First-principles data

crystal & symmetry & theory & result \\
\hline
trigonal CsTlThCl$_6$ & P-31c & r²SCAN+rVV10 & conduction-band density-of-states effective mass 1.4 m_0; 300 K effective density of conduction-band states N$_C$ 4e+19 per cm³; energy separation between the two lowest conduction bands 0.45 eV; m$_h$ 2.4 m_0; valence band DOS mass 2.0 m_0; N$_v$ at 300 K 7.2e+19 per cm³ \\
monoclinic Tb$_2$Te$_4$O$_{11}$ & C2/c & r2SCAN meta-GGA & conduction-band density-of-states effective mass 4.1 m_0; 300 K effective density of conduction-band states N$_C$ 2e+20 per cm³; energy separation between the two lowest conduction bands 0.00 eV; m$_h$ 2.3 m_0; valence band DOS mass 2.5 m_0; N$_v$ at 300 K 1e+20 per cm³ \\
Ba4Sb2O & P21/m & r²SCAN+rVV10 & conduction-band density-of-states effective mass 0.60 m_0; 300 K effective density of conduction-band states N$_C$ 1.2e+19 per cm³; energy separation between the two lowest conduction bands 0.47 eV; m$_h$ 0.76 m_0; valence band DOS mass 1.8 m_0; N$_v$ at 300 K 5.9e+19 per cm³ \\
C14H17NO3 & P-1 & r²SCAN+rVV10 & conduction-band density-of-states effective mass 4.7 m_0; 300 K effective density of conduction-band states N$_C$ 2.5e+20 per cm³; energy separation between the two lowest conduction bands 0.08 eV; m$_h$ 4.8 m_0; valence band DOS mass 3.7 m_0; N$_v$ at 300 K 1.8e+20 per cm³ \\
orthorhombic Nb$_2$SbO$_7$F & Cmmm & r2SCAN meta-GGA & conduction-band density-of-states effective mass 0.37 m_0; 300 K effective density of conduction-band states N$_C$ 5.8e+18 per cm³; energy separation between the two lowest conduction bands 0.20 eV; m$_h$ 2.4 m_0; valence band DOS mass 4.9 m_0; N$_v$ at 300 K 2.7e+20 per cm³ \\
monoclinic LaAg$_3$P$_2$S$_8$ & C2/c & r2SCAN meta-GGA & conduction-band density-of-states effective mass 1.8 m_0; 300 K effective density of conduction-band states N$_C$ 5.9e+19 per cm³; energy separation between the two lowest conduction bands 0.00 eV; m$_h$ 5.5 m_0; valence band DOS mass 8.6 m_0; N$_v$ at 300 K 6.4e+20 per cm³ \\
cubic CsNbN$_2$ & Fd-3m & r2SCAN meta-GGA & conduction-band density-of-states effective mass 0.69 m_0; 300 K effective density of conduction-band states N$_C$ 1.4e+19 per cm³; energy separation between the two lowest conduction bands 0.00 eV; m$_h$ 0.57 m_0; valence band DOS mass 4.3 m_0; N$_v$ at 300 K 2.2e+20 per cm³ \\
monoclinic Rb$_2$Sn$_2$(NH$_3$) & P2$_1$/c & r²SCAN+rVV10 & conduction-band density-of-states effective mass 0.63 m_0; 300 K effective density of conduction-band states N$_C$ 1.3e+19 per cm³; energy separation between the two lowest conduction bands 0.00 eV; m$_h$ 2.0 m_0; valence band DOS mass 3.8 m_0; N$_v$ at 300 K 1.9e+20 per cm³ \\
quadruple perovskite ErCu3Fe4O12 & - & r²SCAN+U & conduction-band density-of-states effective mass 28 m_0; 300 K effective density of conduction-band states N$_C$ 3.8e+21 per cm³; energy separation to the next conduction band of the same spin 0.00 eV; m$_h$ 2.3 m_0; valence band DOS mass 4.4 m_0; N$_v$ at 300 K 2.3e+20 per cm³ \\
monoclinic Bi$_5$FeTi$_3$O$_{15}$ & P2$_1$ & r²SCAN+U & conduction-band density-of-states effective mass 8.7 m_0; 300 K effective density of conduction-band states N$_C$ 6.5e+20 per cm³; energy separation to the next conduction band of the same spin 0.00 eV; m$_h$ 4.2 m_0; valence band DOS mass 5.6 m_0; N$_v$ at 300 K 3.3e+20 per cm³ \\
triclinic C$_{14}$H$_{10}$FNO$_2$ & P-1 & r²SCAN+rVV10 & conduction-band density-of-states effective mass 3.5 m_0; 300 K effective density of conduction-band states N$_C$ 1.7e+20 per cm³; energy separation between the two lowest conduction bands 0.55 eV; m$_h$ 9.0 m_0; valence band DOS mass 6.2 m_0; N$_v$ at 300 K 3.9e+20 per cm³ \\
ZrTaVO6 & P42nm & r²SCAN+U & conduction-band density-of-states effective mass 5.1 m_0; 300 K effective density of conduction-band states N$_C$ 2.9e+20 per cm³; energy separation to the next conduction band of the same spin 0.01 eV; m$_h$ 16 m_0; valence band DOS mass 10 m_0; N$_v$ at 300 K 8.3e+20 per cm³ \\
tetragonal NaLiCu$_2$I$_4$ & I-42m & r²SCAN+rVV10 & conduction-band density-of-states effective mass 0.26 m_0; 300 K effective density of conduction-band states N$_C$ 3.4e+18 per cm³; energy separation between the two lowest conduction bands 0.96 eV; m$_h$ 1.8 m_0; valence band DOS mass 3.8 m_0; N$_v$ at 300 K 1.9e+20 per cm³ \\
rhombohedral PdCr$_6$S$_8$ & R-3 & r2SCAN meta-GGA & conduction-band density-of-states effective mass 4.9 m_0; 300 K effective density of conduction-band states N$_C$ 2.7e+20 per cm³; energy separation to the next conduction band of the same spin 0.00 eV; m$_h$ 1.0 m_0; valence band DOS mass 1.0 m_0; N$_v$ at 300 K 2.5e+19 per cm³ \\
trigonal Rb$_3$Er(PO$_4$)$_2$ & P-3m1 & r2SCAN meta-GGA & conduction-band density-of-states effective mass 0.46 m_0; 300 K effective density of conduction-band states N$_C$ 7.8e+18 per cm³; energy separation between the two lowest conduction bands 0.63 eV; m$_h$ 5.4 m_0; valence band DOS mass 12 m_0; N$_v$ at 300 K 1e+21 per cm³ \\
KSr(CO3)F & P-6m2 & r2SCAN meta-GGA & conduction-band density-of-states effective mass 0.62 m_0; 300 K effective density of conduction-band states N$_C$ 1.2e+19 per cm³; energy separation between the two lowest conduction bands 1.74 eV; m$_h$ 2.1 m_0; valence band DOS mass 5.2 m_0; N$_v$ at 300 K 3e+20 per cm³ \\
Pb4LuSb3O13 & R3m & r2SCAN meta-GGA & conduction-band density-of-states effective mass 0.34 m_0; 300 K effective density of conduction-band states N$_C$ 5e+18 per cm³; energy separation between the two lowest conduction bands 1.42 eV; m$_h$ 3.1 m_0; valence band DOS mass 11 m_0; N$_v$ at 300 K 8.7e+20 per cm³ \\
orthorhombic Ba$_3$GeI$_2$ & Fddd & r²SCAN+rVV10 & conduction-band density-of-states effective mass 0.93 m_0; 300 K effective density of conduction-band states N$_C$ 2.3e+19 per cm³; energy separation between the two lowest conduction bands 0.00 eV; m$_h$ 6.9 m_0; valence band DOS mass 4.8 m_0; N$_v$ at 300 K 2.7e+20 per cm³ \\
Ca3Ni3PdO8 & R-3m & r²SCAN+U & conduction-band density-of-states effective mass 2.1 m_0; 300 K effective density of conduction-band states N$_C$ 7.4e+19 per cm³; energy separation to the next conduction band of the same spin 0.31 eV; m$_h$ 2.8 m_0; valence band DOS mass 5.0 m_0; N$_v$ at 300 K 2.8e+20 per cm³ \\
Ba3PrInS6 & R-3c & r²SCAN+rVV10 & conduction-band density-of-states effective mass 0.54 m_0; 300 K effective density of conduction-band states N$_C$ 1e+19 per cm³; energy separation between the two lowest conduction bands 0.17 eV; m$_h$ 2.3 m_0; valence band DOS mass 7.2 m_0; N$_v$ at 300 K 4.9e+20 per cm³ \\
orthorhombic Cs$_2$CuNbSe$_4$ & Fddd & r²SCAN+rVV10 & conduction-band density-of-states effective mass 3.0 m_0; 300 K effective density of conduction-band states N$_C$ 1.3e+20 per cm³; energy separation between the two lowest conduction bands 0.00 eV; m$_h$ 2.4 m_0; valence band DOS mass 6.6 m_0; N$_v$ at 300 K 4.2e+20 per cm³ \\
Sb2(HPO3)3 & P-1 & r2SCAN meta-GGA & conduction-band density-of-states effective mass 3.9 m_0; 300 K effective density of conduction-band states N$_C$ 2e+20 per cm³; energy separation between the two lowest conduction bands 0.00 eV; m$_h$ 2.3 m_0; valence band DOS mass 2.7 m_0; N$_v$ at 300 K 1.1e+20 per cm³ \\
tetragonal Cu$_2$BrCl & I-42d & r2SCAN meta-GGA & conduction-band density-of-states effective mass 0.24 m_0; 300 K effective density of conduction-band states N$_C$ 2.9e+18 per cm³; energy separation between the two lowest conduction bands 2.45 eV; m$_h$ 1.6 m_0; valence band DOS mass 3.6 m_0; N$_v$ at 300 K 1.7e+20 per cm³ \\
LiZn2InS4 & I-42m & r2SCAN meta-GGA & conduction-band density-of-states effective mass 0.26 m_0; 300 K effective density of conduction-band states N$_C$ 3.3e+18 per cm³; energy separation between the two lowest conduction bands 1.22 eV; m$_h$ 0.94 m_0; valence band DOS mass 2.5 m_0; N$_v$ at 300 K 1e+20 per cm³ \\